Relaxed structures from a DFT study of the aqueous cleavage of the In-As bond of In(OH)2(H2O)-AsH2 (a cluster model of InAs) by acid hydrolysis with H3O⁺; 4 further explicit waters, hydrolysis

They can include metastable forms and fragments. Learned potentials proposed many of the starting structures.

The reactants' complex (1 As, 17 H, 1 In and 8 O atoms, charge +1, singlet), relaxed in B3LYP-D4 in a continuum of water:
27
pbc="F F F"
O 0.124 -1.429 -2.469
In -1.107 0.278 -1.367
O 0.723 1.251 -1.137
O -1.913 1.696 0.379
As -3.227 0.276 -2.84
O 1.386 -2.346 -0.255
O 1.657 0.638 2.923
O -0.972 0.295 2.5
O -1.03 -1.242 0.287
O 2.455 0.034 0.389
H 0.703 -1.067 -3.159
H 0.573 2.152 -0.813
H -1.651 1.311 1.253
H -2.883 1.737 0.388
H -3.385 1.788 -2.687
H -2.404 0.421 -4.118
H -0.016 0.455 2.737
H -0.197 -1.776 0.233
H 1.945 -1.576 0.03
H 1.911 1.552 3.123
H 2.021 0.459 2.018
H -1.436 0.087 3.325
H 0.721 -1.869 -1.814
H 1.849 -3.156 0.004
H -1.016 -0.792 1.174
H 3.349 0.281 0.111
H 1.818 0.543 -0.215

The products' complex (1 As, 17 H, 1 In and 8 O atoms, charge +1, singlet), relaxed in B3LYP-D4 in a continuum of water:
27
pbc="F F F"
O 1.631 -1.515 -1.616
In 1.789 0.139 -0.06
O 0.507 -1.072 1.235
O 0.647 1.477 -1.133
As -2.576 -0.436 -1.585
O 1.811 1.681 1.637
O -1.567 0.365 2.013
O -0.59 2.65 0.884
O 3.787 -0.246 0.083
O -0.418 -2.907 -0.551
H 0.931 -2.169 -1.359
H -0.291 -0.545 1.556
H 0.105 1.003 -1.784
H -1.238 -2.482 -0.875
H -3.948 -0.402 -2.246
H -2.84 0.796 -0.733
H 0.954 2.181 1.597
H -1.908 0.355 -2.702
H 1.862 1.29 2.525
H -1.346 1.252 1.639
H -2.321 0.059 1.485
H -0.258 2.317 -0.001
H 2.456 -2.02 -1.707
H -0.915 3.553 0.755
H 4.194 0.38 0.701
H 0.14 -1.845 0.738
H -0.6 -3.859 -0.495

An intermediate (1 As, 17 H, 1 In and 8 O atoms, charge +1, singlet), relaxed in B3LYP-D4 in a continuum of water:
27
pbc="F F F"
O 0.617 -1.69 -1.728
In -0.12 -0.666 0.204
O -0.104 -2.481 1.195
O -0.89 0.346 2.115
As -2.145 0.327 -1.163
O -1.274 -1.95 3.52
O 0.74 0.251 -3.53
O 1.384 1.709 2.681
O 1.576 0.557 0.282
O 1.169 2.259 -1.751
H 1.503 -2.076 -1.634
H -0.319 -3.208 0.593
H -0.15 0.892 2.492
H -0.126 0.385 -3.944
H -2.402 -0.315 -2.491
H -3.475 0.255 -0.477
H -2.198 -2.241 3.547
H -0.9 -2.322 2.672
H -1.09 -0.37 2.773
H 0.687 -0.999 -2.455
H 0.88 1.046 -2.95
H 1.325 2.671 2.579
H 1.378 1.675 -0.968
H 2.371 0.04 0.08
H 1.603 1.356 1.773
H 1.974 2.771 -1.914
H -2.013 1.779 -1.501

An intermediate (1 As, 17 H, 1 In and 8 O atoms, charge +1, singlet), relaxed in B3LYP-D4 in a continuum of water:
27
pbc="F F F"
O 0.212 -2.257 -0.925
In 0.391 -0.099 -0.16
O -0.374 -0.879 1.86
O -1.666 0.203 -0.599
As 1.263 0.824 -2.581
O 0.431 2.017 0.778
O 2.523 1.512 2.358
O -2.718 0.407 1.823
O 2.278 -0.508 0.67
O -2.402 -2.199 -1.447
H -0.743 -2.423 -1.168
H 0.213 -0.649 2.599
H -1.762 0.934 -1.229
H -2.265 -1.237 -1.204
H 0.494 1.966 -3.187
H 2.667 1.357 -2.659
H -0.383 2.21 1.271
H 1.267 -0.15 -3.726
H 1.172 2.02 1.447
H 2.578 0.714 1.749
H 3.326 2.028 2.191
H -2.477 0.403 0.851
H 0.439 -2.913 -0.246
H -3.519 -0.134 1.897
H 2.948 -0.485 -0.03
H -1.257 -0.46 2.056
H -2.635 -2.202 -2.388

The products' complex (1 As, 17 H, 1 In and 8 O atoms, charge +1, singlet), relaxed in B3LYP-D4 in a continuum of water:
27
pbc="F F F"
O 0.901 -1.275 -2.081
In -0.433 -0.524 -0.393
O -1.154 -2.685 -0.036
O -2.048 -0.373 -1.69
As 0.523 1.691 3.479
O -1.692 0.236 1.359
O -1.023 -1.386 -3.919
O 0.261 1.603 -0.836
O 1.178 -0.848 0.879
O 2.582 1.376 0.444
H 0.327 -1.402 -2.89
H -0.852 -3.067 0.805
H -2.349 0.546 -1.743
H 2.162 0.505 0.712
H 1.771 0.893 3.821
H 1.296 2.901 2.977
H -1.143 0.699 2.035
H 0.347 2.241 4.887
H -2.378 0.872 1.095
H -1.532 -0.942 -3.178
H -0.952 -0.723 -4.623
H 1.174 1.7 -0.435
H 1.321 -2.131 -1.9
H 0.354 1.792 -1.784
H 0.879 -0.814 1.801
H -2.12 -2.791 -0.042
H 2.599 1.908 1.255
